When the intrinsic stacking fault on (111) in gallium(III) phosphide (space group F-43m) (ε⊥ = −3% (tension positive), energies as enthalpies at the resulting constant normal stress) is calculated with PBEsol on r2SCAN geometries, the change in electron potential energy across the fault in the direction of the cation face is -0.015 eV.
When Ta(CH3)Cl* dissociation into TaCl* + CH3* on the nitrogen-terminated (10-11) surface of ε-TaN is calculated with rev-vdW-DF2 (remark: this method puts whole depositions too far uphill), the energy of reaction with all species adsorbed separately is 0.09 eV.
When an O atom (neighbours Ga at 1.96 Å (which has 6 O), Ga at 1.98 Å (5 O), In at 2.18 Å (6 O), In at 2.26 Å (5 O)) in amorphous indium gallium oxide with an atomic In:Ga ratio of 1:2 (defect-free quenched configuration #1) is calculated with HSE06 ΔSCF on r2SCAN geometries (remark: not checked against measurements; a learned potential made the glass), the O 1s core-level shift (CLS) from the mean O binding energy in the pristine film is 0.18 eV.
We ran r2SCAN+rVV10 on partially I-substituted Si(100)-(2×1):H (one H per dimer atom, 6.8 H nm⁻² exchanged for I) (cell area 1.18 nm²) (remark: from a provisional projection) and found that its mean ICOHP of the intact Si–Si back bonds before modification, for surface Si bonded to 1 I of the added atoms is -5.35 eV and its mean ICOHP of the intact Si–Si back bonds after modification, for surface Si bonded to 1 added I is -5.26 eV.
We ran DD-PBE0 on O at an interstitial site in amorphous Ga-Zn oxide (Ga:Zn = 1:1 at. ratio) (at a site where it rests at charge 0 as a peroxide ion, with O bonded to Ga at 1.98 Å, Zn at 2.15 Å, and O bonded to Ga at 1.92 Å, Zn at 1.98 Å, Zn at 2.15 Å, Fermi level at the conduction band minimum, against ½O2) (remark: a learned potential made the glass; not checked against measurements, and a related check on crystals missed; a single hole may be bound too weakly; one site in one model) and found that its energy of formation for charge state -1 is -0.15 eV.
When a C vacancy near the interface of SiO2 on 4H-SiC(11-20) (2.2 Å into the 4H-SiC from interface 2, at a site bonded to 4 Si) is calculated with HSE (remark: one site in one model; shallow levels aren't counted; the defect moves or rebonds away from this site), the stable charge state q at EF = EV (4H-SiC) is 2 e and the q(EF = EC), 4H-SiC is 0.00 e.
We ran HSE06-D3(BJ)//r2SCAN+rVV10 on the reaction [C5H7O2]* + Ru(EtCp)2 → EtCp* + [C5H7O2]Ru(EtCp)* (Ru(EtCp)2 = bis(ethylcyclopentadienyl)ruthenium) at a full inhibitor layer of acetylacetone (enol) (bound by Hacac + OH* → C5H7O2* + H2O; 2.8 per nm²) on Cu2O(100) with bridging OH at an areal density of 5.6/nm², standing in for copper's native oxide (supercell area of 1.43 nm²) (remark: not checked against measurements; from a constrained structure, not a true saddle; the constraint may raise the top) and found that its TS energy relative to separated reactants is 3.23 eV and its Ea from the adsorbed state is 3.92 eV.
We ran LAK on r2SCAN geometries on an In atom (neighbours O at 2.13, 2.15, 2.15, 2.20, 2.22 and 2.42 Å; nearest metal Zn at 3.02 Å; 4.27 Å from the defect) at an O vacancy (charge +1; the missing O was bonded to 1 In, 1 Ga and 2 Zn; nearest metals Zn at 1.8 Å, Zn at 1.8 Å, In at 2.6 Å, Ga at 2.9 Å and Zn at 3.5 Å) in amorphous phase of In-Ga-Zn-O with 5:1:6 cation stoichiometry (remark: a learned potential made the glass; it may ionize in a larger cell; this form is never the stable one in HSE06) and found that its s-like net spin within the atom's PAW radius is 0.002 electrons, its on-site p spin magnetisation within the PAW radius is 0.000 electrons and its net spin of d character in the atom's projector augmented-wave sphere is 0.000 electrons.
When a Si dangling bond (backed by three Si, a model of the Pb1 centre) near the interface of Si(001) surface covered with Si4O5N2 (1.0 Å into the Si from interface 2, total charge 0, reaction: Si-H + H′2 → Si-H′ + HH′) is calculated with r2SCAN + transition-state theory with a kT/h prefactor (remark: one path at one site in one model; an end point may not be fully relaxed; the same calculation in HSE06 missed its lab check), the log₁₀ of the forward reaction rate (s⁻¹) including zero-point energy at 125 °C is -26.7, the log₁₀ of the forward reaction rate (s⁻¹) including zero-point energy at 400 °C is -10.3, the base-10 logarithm of the reverse rate constant (s⁻¹) including zero-point energy at 125 °C is -26.7 and the base-10 logarithm of the reverse rate constant (s⁻¹) including zero-point energy at 400 °C is -10.3.
We ran rev-vdW-DF2 on SiH3N(CH3)2_ad → N(CH3)2_ad + SiH3_ad on ZrSi2(021) (Si-term., c < a < b) (remark: this method missed its lab check; the path may rise further; only an estimate, as no saddle converged) and found that its Ea from the adsorbed reactant is 0.24 eV and its energy of the activated complex relative to the reactant in the gas phase is -0.93 eV.
We ran LAK ΔSCF on r2SCAN geometries on an In atom (with a share of the trapped electrons; neighbours O at 2.11, 2.24, 2.27 and 2.31 Å; nearest metal In at 2.85 Å; 1.9 Å from the defect) at an O vacancy (charge 0; the missing O was bonded to 4 In; nearest metals In at 1.9 Å, In at 2.0 Å, In at 2.6 Å, In at 2.6 Å and In at 3.6 Å) in amorphous phase of In-Ga-Zn-O with 3:1:1 cation stoichiometry (remark: not checked against measurements; a learned potential made the glass) and found that its In 3d core-level shift (CLS) from the mean In binding energy in the pristine film is -0.09 eV.
We ran transition-state theory on rev-vdW-DF2//r2SCAN+rVV10 on bis(ethylbenzene)molybdenum adsorbed on a full inhibitor layer of trimethoxy(propyl)silane (bound by Si(nPr)(OMe)3 → SiC5H13O2* + CH2O* + ½ H2; 2.0 per nm²), less one molecule per cell, on clean tungsten (110) surface (cell footprint 1.48 nm², gas pressure set to 10 Pa) (remark: not checked against measurements; the reference layer relaxed to a lower form; with estimated vibrations) and found that its log10 θeq of the intact molecule at 250 °C, neglecting reactions is -1.8.